Computed values

1. hydroxylated bixbyite Y2O3(111) surface with 3.1 bridging OH groups per nm², In atom (in C2H6In; bonded to 2 C, and to 2 O of the surface) of the adsorbed product of the step O-H* + InMe3 → O-InMe2* + CH4, coverage = 0.52/nm2: PBEsol ΔSCF on r2SCAN+rVV10 geometries (remark: not checked against measurements; the product may have lower forms) ΔCEBE(In 3d5/2) relative to In bonded to 3 C in gas-phase InMe3 -2.13 eV
2. vapor-phase oxidative addition (OA) step Mo(CH2CHCHCH2)2 + H2O → MoH(CH2CHCHCH2)2(OH): ωB97X-D3(BJ) entropy of activation at 298 K and 1 bar (singlet pathway, from separated reactants) -169.9 J/(mol K), ΔZPE‡ (singlet, relative to separated reactants) 3.7 kJ/mol
3. hydroxylated rutile SnO2(110), with 4.7 terminal OH and 4.7 bridging OH per nm², ordered monolayer of the aminosilane C12H29NSi (O-H* + R-SiMe2(NMe2) → O-SiMe2R* + HNMe2, R = octyl), molecular coverage 3.11 nm⁻², 2 per periodic cell: rev-vdW-DF2 (remark: this kind of calculation missed its lab check; sensitive to the slab's thickness) d_SAM (top uncoated-surface atom to top adsorbate atom, excl. H) 10.8 Å
4. 1T-HfSe2 monolayer, free-standing, with one top-side Se point vacancy and one Zr atom, at the saddle point for penetration through the sheet: r2SCAN+rVV10 atom height above the monolayer mid-plane 0.04 Å, Zr Bader charge 1.48 e, shortest zirconium–selenium distance 2.51 Å, shortest zirconium–hafnium distance 3.03 Å, E_def(sheet) 4.01 eV
5. amorphous In-Ga oxide (In:Ga = 3:1), O atom (neighbours In at 2.06 Å (which has 5 O), In at 2.14 Å (5 O), In at 2.36 Å (6 O), In at 2.42 Å (6 O); 3.62 Å from the defect) at an O vacancy (charge +2; the missing O was bonded to 4 In; nearest metals In at 2.1 Å, In at 2.2 Å, In at 2.4 Å, In at 2.6 Å and In at 3.5 Å), 1 eV broadening, energy scale calibrated to ZnO's measured peak: r2SCAN with half a core hole (remark: not checked against measurements; a learned potential made the glass; the structure isn't a minimum in HSE06) O K-edge XANES peak height (absolute cross section, peak 1 of 4) 1.38 Mb, σ_abs at O K-edge peak 2 of 4 0.85 Mb, O K-edge XAS peak height (absolute cross section, 3rd of 4 peaks) 0.78 Mb, O K-edge XAS peak cross-section (peak 4 of 4) 0.44 Mb
6. Co2Si (Pnma), randomly placed Si vacancies, 12.0 per 100 lattice sites, or 36% of the Si sites, begun with parallel moments: LDA on PBEsol geometries (remark: any ferromagnetism of this host is weak, and may not be real; the lattice partly rebuilt itself on relaxing; a cell changed shape, which a film might not allow; not fully relaxed) electronic density of states at the Fermi energy, N(EF) 1.1 states/(eV atom)
7. cubic TaC, C-site B next to a C-site vacancy (B_C–V_C), in the most stable geometry along its diffusion pathway: r2SCAN (remark: a rival form or path lies close; not checked against measurements) trace of the relaxation volume tensor 0.2 Å³
8. SiH3SiHSiH3* → SiH3SiH* + SiH3* on the Si-terminated HfSi(210) surface (b < c < a): harmonic transition-state theory on RPBE//rev-vdW-DF2 (remark: an adsorbate has partly split) log10(k_rev/s⁻¹) at 300 °C, per site at unit coverages 7.0
9. Fe_3 supported on CH3-passivated Si(111), every top-layer Si atom capped by a single CH3, lowest total energy among the structures sampled, no cluster-surface reaction: r2SCAN+rVV10 (remark: this method missed its lab check; may include a change of the surface itself; an atom lies within the surface; the lowest form lies wholly beneath the top layer; the flat form isn't level) per-atom dissociation energy of the supported cluster into isolated adatoms 0.15 eV, adatom detachment energy (one atom, final state an isolated adatom) 0.24 eV
10. perovskite BaTiO3 with 4 Ba replaced by Ca and 4 Ti by Zr in a supercell of 8 formula units, single stress-free SQS cell, P1: PBEsol (remark: not checked against measurements) theoretical band-gap energy 2.60 eV
11. Pd at the coincidence interface of Rh(111) with Al-terminated α-Al2O3(0001), one solute atom per 0.75 nm², matched at 3:1 surface cells, rotated by 30°, Al2O3 strained by -2.2% and -2.2%: RPBE (remark: the same calculation in r2SCAN missed its lab check; an idealized interface, with no sites tried inside the Al2O3; the cell's two interfaces act on each other across the thin layer) free-surface minus interface segregation energy per solute atom (Rice-Wang, negative = embrittling), with the solute on the Rh fracture surface -0.23 eV
12. CuAu-I ordered InGaAs2, Pd interstitial migration, an ordered alloy, path: the lowest for long-range travel within one plane, charge 0: r2SCAN (remark: a rival form or path lies close; it may have changed its form; not checked against measurements) diffusion barrier at +2% equibiaxial strain in the (001) plane 0.162 eV